DFT results

1. O_i near the a-HfO2/a-InGaZnO4 interface, 1.1 Å into the amorphous HfO2 from interface 2, bonded to 1 Hf + 1 O + 1 Zn at charge +2, bonded to 3 Hf at charge -2: HSE06 (remark: one site in one model; one charge is only metastable; this method missed its lab check) 0/-1 trap level above the valence band edge of amorphous InGaZnO4 2.92 eV, separation between the amorphous InGaZnO4 conduction-band edge and the 0/-1 trap level, EC − Et -0.29 eV, 0/-1 trap level above the valence band edge of amorphous HfO2 2.42 eV, separation between the amorphous HfO2 conduction-band edge and the 0/-1 trap level, EC − Et 3.14 eV
2. a single Ge adatom on bare CoSi2(111), ending in a Si-Co-Si trilayer: RPBE (remark: not checked against measurements) adatom adsorption energy E_ads (gas-phase atom as zero, negative if bound) -4.108 eV
3. hydroxylated α-cristobalite SiO2(101) (single silanols, 4.9 OH/nm²), band of the bend of OH bonded to Si (mixed with the Si-O stretch of OH bonded to Si; motion of the slab's own bonds; the lower in wavenumber of 2 such; one mode per cell) at the reacting site before the step O-MoCl4* + H2O → O-MoCl3(OH)* + HCl (earlier: MoCl5 binds at O-H and loses Cl as HCl), 1.6 nm² cell: PBEsol (remark: not checked against measurements) integrated IR absorption intensity per cell, polarised along the surface normal 2.0 km/mol
4. 4H-SiC, nearest-neighbor C_Si–Cl_C pair, 4H polytype, charge 0, spin 1/2, on the hexagonal site of C and the quasi-cubic site of Si, about Cs symmetry, nucleus: Si with 4 C at 1.88 to 1.89 Å, 2.65 Å from the atom with the most spin: PBEsol on HSE06 geometries (remark: the isotropic part lacks core polarization) ²⁹Si isotropic hyperfine coupling constant -24.5 MHz, ²⁹Si anisotropic hyperfine parameter b (with A∥ = a + 2b) -1.32 MHz
5. (0001) face of wurtzite-structure ZnO after hydroxylation, carrying 5.6 OH bridges per nm², Ga atom (in C4H12GaN2; bonded to 2 N, and to 2 O of the surface) of the adsorbed product of the step O-H* + Ga(NMe2)3 → O-Ga(NMe2)2* + HNMe2, coverage 0.92 per nm²: PBEsol ΔSCF on r2SCAN+rVV10 geometries (remark: not checked against measurements; the slab has an unscreened polarization field; the product may have lower forms) core-level Ga 2p3/2 binding-energy shift (relative to Ga bonded to 3 N in gaseous Ga(NMe2)3) -2.90 eV
6. α-Al2O3 (space group #167), nearest-neighbor Mg_Al–Zr_Al pair, in its lowest form at each charge: HSE06 (remark: not checked against measurements) lowest principal elastic dipole moment at charge 0 (positive sign: defect expands the lattice) 20.2 eV, P2 (q = 0), elastic dipole tensor eigenvalue with P1 ≤ P2 ≤ P3 (positive for expansion) 23.6 eV, largest principal value of the elastic dipole tensor in charge state 0 (positive for lattice expansion) 25.7 eV
7. amorphous oxide of In and Zn in the atomic ratio 5:1, H atom (neighbours In at 1.91 Å (which has 4 O), In at 1.96 Å (5 O); nearest O at 2.62 and 2.71 Å) at an O vacancy holding one H (charge 0; as H on metal; the missing O was bonded to 4 In; nearest metals In at 1.8 Å, In at 2.4 Å, In at 2.7 Å, In at 2.7 Å and Zn at 3.4 Å): r2SCAN (remark: not checked against measurements; a learned potential made the glass; it may ionize in a larger cell; this form is never the stable one in HSE06) ¹H isotropic hyperfine coupling constant 67 MHz, weakest principal hyperfine coupling to the hydrogen-1 nucleus 64.8 MHz, ¹H HFCC (intermediate-magnitude principal component) 65.0 MHz, ¹H HFCC (largest-magnitude principal component) 71.3 MHz
8. vacant N site near the interface between a monolayer of WSe2 and its h-BN overlayer, 1.9 Å into the h-BN from interface 1, at a site bonded to 3 B: HSE06+D3(BJ) (remark: one site in one model; one charge is only metastable; includes a wider rearrangement of the stack; not converged with the cell's size; this method missed its lab check) thermodynamic charge transition level ε(0/-1) relative to the valence band maximum of monolayer WSe2 2.23 eV, (0/-1) transition level below the conduction band minimum of monolayer WSe2 -0.48 eV, transition level above valence band of h-BN (0/-1) 3.75 eV, transition level below conduction band of h-BN (0/-1) 1.78 eV
9. wurtzite GaN (space group #186), nearest-neighbor Al_Ga–Be_Ga pair, net spin 1 μB at charge 0 and 0 μB at charge -1: DD-r2SCAN (remark: from an extrapolated curve; such values missed their lab check) E_rel (q = 0, from the q = -1 geometry) 1.11 eV, Huang–Rhys factor for lattice relaxation after the charge-state change -1 → 0, evaluated in charge state 0 27
10. unsupported (011) nanosheet comprising 8 cationic layers of orthorhombic Pbcn-ZrO2, indexed on a 5.0 × 5.6 × 5.2 Å cell, bare: PBEsol on r2SCAN+rVV10 geometries (remark: not checked against measurements; the Pbcn crystal isn't quite a minimum; it may have no barrier to the lower form; only metastable) surface energy γ (mean of both faces) 1.52 J/m²
11. dissociation of adsorbed SiHCl3 into adsorbed SiHCl2 and Cl on the Si-terminated C54-TiSi2(111) surface precovered with 1.7 C6H6/nm², 1.82 nm² cell: RPBE//rev-vdW-DF2 (remark: not checked against measurements; an adsorbed state may be short-lived) energy change of the surface reaction, each species adsorbed on its own -0.30 eV
12. GaF3(01-12) with one added GaF3 unit, reaction Ga* + 3 F* + CH3OH(g) → GaF2(OCH3)(g) + HF(g) at the added Ga atom (originally bonded to 6 F), 2.01 nm² cell: RPBE//r2SCAN+rVV10 (remark: r2SCAN+rVV10 missed its lab check on which materials etch) energy of the overall reaction per atom removed 1.20 eV
13. interstitial H in amorphous In-Ga-Zn oxide (In:Ga:Zn = 3:1:2), mean over samples: DD-PBE0 + transition-state theory with r2SCAN prefactors (remark: a learned potential made the glass; the activation energy is too high, to judge by measurements) log10(D [cm²/s]) (q = +1, T = 100 °C) -17.6
14. CH3CC adsorbed on Al-terminated NiAl(100): rev-vdW-DF2 (remark: this method missed its lab check) ΔEf [CH4(g)/H2(g) reference] 2.87 eV
15. near-interface trivalent germanium (two Ge back bonds, one O back bond), Al2O3 on Ge(001), 0.9 Å into the Ge from interface 1, the upper (001) face of Ge against Al2O3, total charge -1, reaction: Ge-H + H in a bond of the channel → bare Ge + H2: r2SCAN + transition-state theory with a kT/h prefactor (remark: one path at one site in one model; not checked against measurements) decadic logarithm of the ZPVE-corrected rate constant of the reverse reaction in s⁻¹ at 125 °C -7.8, decadic logarithm of the ZPVE-corrected rate constant of the reverse reaction in s⁻¹ at 400 °C 0.9
16. shorted FeCAP made of (001)-oriented Pca21 HfO2 and (111)-oriented, carbon-terminated TiC electrodes, 8 cation planes thick, rock-salt TiC strained to fit the film, single domain, polarization counted from cubic fluorite, at the interface that the polarization points away from: r2SCAN+rVV10 (remark: not checked against measurements; an electrode reconstructed; an interface reacted) 2D density of Hf(film)···C(electrode) close contacts 20.4 per nm², minimum distance between Hf in the film and C in the electrode 2.07 Å, ⟨d⟩ of Hf(film)–C(electrode) contacts 2.56 Å, 2D density of Hf(film)···Ti(electrode) close contacts 16.6 per nm², minimum distance between Hf in the film and Ti in the electrode 3.33 Å, ⟨d⟩ of Hf(film)–Ti(electrode) contacts 3.62 Å